thermal ALD of CoSi2 on Co/Si-terminated CoSi2(110) from Co(iPr-dad)2, then SiH4, then H2 (doses: 10 Pa for 2 s then 100 Pa for 10 s then 100 Pa for 10 s, with 5 s purges, iPr-dad: 1,4-diisopropyl-1,4-diazabutadiene) was studied in a mean-field microkinetic model on rev-vdW-DF2 (worse than guessing on published processes) (remark: this model missed its lab check; the model has no sink for the precursor's carbon, so any that stays limits growth; no growth of CoSi2, with solid Si3N4 favoured; that may be false, as this functional puts deposition too far uphill), where its net Co growth per cycle (200 °C) equals 0.00 atoms/nm², its net Si growth per cycle (200 °C) equals 0.00 atoms/nm², its net Co growth per cycle (300 °C) equals 0.00 atoms/nm² and its net Si growth per cycle (300 °C) equals 0.00 atoms/nm².
Within a mean-field microkinetic model on rev-vdW-DF2 (worse than guessing on published processes), thermal-mode ALD Co on Co(0001) (precursor: CoH(PF3)4, co-reactant: CH3CH(CH3)OH) (doses: 10 Pa for 2 s then 100 Pa for 10 s, with 5 s purges) (remark: this model missed its lab check; may miss an oxide, with no Hubbard U; saturation is unsure, as dense layers rebuild the surface; unlimited, CVD-like growth from an endless supply of gas, with solid C favoured; the precursor alone deposits more if its residues can form a compound; not yet steady) is found to have a net Co growth per cycle (300 °C) of 0.73 atoms/nm².